Calculated properties

We ran r2SCAN meta-GGA on B on a lattice site of the Σ5 (310) symmetric tilt boundary with [001] tilt axis in diamond-cubic Si (Si-site substitution at 3.6 Å from the boundary plane, charge -1, 0.94 nm² per solute atom) (remark: not checked against measurements; no finite-size charge correction) and found that its segregation energy ΔE_seg from a bulk Si substitutional site (negative if bound) is 0.02 eV.
When the etch step CH3Cl(g) → CH3 (on 1 P) + Cl (on 1 Ga) (CH3Cl breaking its C-Cl bond) on bare GaP(110) (1.25 nm² cell) is calculated with r2SCAN+rVV10, the q_Bader(Ga, reacting atom) at the TS is 0.98 e, the q_Bader(P, reacting atom) at the TS is -0.79 e, the q_Bader(C, reacting atom) at the TS is 0.02 e and the q_Bader(Cl, reacting atom) at the TS is -0.44 e.
We ran r2SCAN+rVV10 on the band of the O-H stretch of hydrogen-bonded OH bonded to Si (one mode per cell) at the reacting site after the step O-H* + O-Si(nPr)Cl2* → (O)2Si(nPr)Cl* + HCl (earlier: Si(nPr)Cl3 binds at O-H and loses Cl as HCl) on amorphous SiO2 with 4.1 OH/nm² (computational cell 1.5 nm² in area) (remark: such values missed their lab check in r2SCAN+rVV10; one small patch, and a learned potential made the glass; the product may have lower forms; rough for a hydrogen-bonded group) and found that its anharmonicity-corrected wavenumber (Morse model) is 3440 1/cm.
We ran r2SCAN + T-matrix on Ag incorporated on the Si sublattice (AgSi) in 4H-silicon carbide (4H phase, h site of the Si sublattice, -1 charge state, spin moment 2 μB) (remark: not checked against measurements; the defect's scattering is probably a little low; a charged defect's resonance can depend on the cell's size; leaves out scattering by the defect's spin or reorientation; rough, as its electronic state depends on the k-points; the force constants are rough; sensitive to a small gap between the defect's levels) and found that its frequency of the lowest phonon-scattering resonance, sharp or broad, determined from scattering phase shifts is 3.1 THz.
When a surface O atom (bonded to H and 2 Ti; 1.0 Å below the adsorbate-free surface's top heavy atom) beside the adsorbed product of the step O-TiBr3* + H2O → O-TiBr2(OH)* + HBr (earlier: TiBr4 binds at O-H and loses Br as HBr) on OH-terminated anatase TiO2(001) (4.7 terminal OH nm⁻²) (adsorbed at a surface density of 0.78 × 10¹⁴ per cm²) is calculated with HSE06 ΔSCF on r2SCAN+rVV10 geometries (remark: its lab check passed, but had no case like this; the real surface's full reconstruction is left out; the product may have lower forms), the O 1s binding energy (referenced to the vacuum level of the adsorbate-free surface, calibrated to one measured line) is 537.13 eV and the O 1s chemical shift referenced to the substrate's own O 1s line is 1.38 eV.
We ran ωB97M-V//ωB97X-D3(BJ) on the gas-phase dissociation RuH(hfac)(CO)2 → RuH(hfac)(CO) + CO (hfac: hexafluoroacetylacetonato) (remark: not checked against measurements; far from the other functionals) and found that its bond dissociation energy D_0 is 2.16 eV.
We ran r2SCAN on r2SCAN+rVV10 geometries on a surface Pd atom (bonded to 9 Pd, and to W of the adsorbate; 0.1 Å above the adsorbate-free surface's top heavy atom; one of 2 alike) beside the adsorbed product of the step WCl5 → WCl4* + Cl* on pristine Pd(111) (adsorbed at a surface density of 0.95 × 10¹⁴ per cm²) (remark: the product may have lower forms) and found that its ground-state QTAIM charge of Pd is 0.01 e, its Bader charge on Pd in the core-hole state, including the charge of the hole is 0.22 e and its spread of the Pd 3d5/2 initial-state shifts across like atoms (highest minus lowest) is 0.09 eV.
We ran optB88-vdW//rev-vdW-DF2 on the reaction Hf(N(CH3)2)2* + H* → Hf(N(CH3)2)* + HN(CH3)2* on Hf/N-terminated HfN(100) (remark: this method puts whole depositions too far uphill) and found that its reaction energy with each species adsorbed separately is 1.85 eV.
When wurtzite Zn0.67Mg0.33O with In on 8.33% of the cation sites and compensating vacancies on 4.17% of the cation sites (stress-free, one quasi-random Zn26Mg16In4O48 cell, uniform polarization reversal through the layered hexagonal structure) is calculated with r2SCAN+rVV10 (remark: not checked against measurements), the barrier height for polarization switching is 4.2 meV per formula unit, the energy difference between the reversed and initial states at fixed dopant positions is 0.9 meV per formula unit and the Psp (half the switching charge along c) is 59.6 μC/cm2.
When a Ga atom (bonded to 4 O; to 5 O without the defect; 3.48 Å from the defect) at interstitial H (charge -1; as H on metal; nearest metals Ga at 1.5 Å, Zn at 2.3 Å, Ga at 3.1 Å, Ga at 3.2 Å and Ga at 3.2 Å) in amorphous In-Ga-Zn oxide (In:Ga:Zn = 1:2:1) is calculated with HSE06 on r2SCAN geometries (remark: such values missed their lab check; a learned potential made the glass; usually not the lowest form at this charge), the C_Q (e²qQ/h) of ⁷¹Ga is 25.6 MHz.
We ran r2SCAN+rVV10//rev-vdW-DF2 on *NH3 → *NH2 + *H on CH2CHCH2*-precovered Ir(111), 1.9 CH2CHCH2* nm⁻² (slab area 1.03 × 10⁻¹⁴ cm² per cell) (remark: the same calculation in rev-vdW-DF2 missed its lab check on clean surfaces' barriers) and found that its activation energy from the adsorbed reactant is 1.27 eV, its reverse reaction barrier with respect to separately adsorbed products is 1.09 eV and its TS energy shift, covered minus clean surface, gas-referenced is 0.22 eV.
We ran r2SCAN+rVV10 on the ligand transfer F* + Ga(CH3)3 → CH3* + GaF(CH3)2, which hands CH3 to a top Li atom (originally bonded to 5 F) on LiF(100) (1.18 nm² cell) (remark: this method missed its lab check on barriers; no saddle was found; the ligand ends on another atom) and found that its reaction barrier with respect to the adsorbed reactant is 3.03 eV.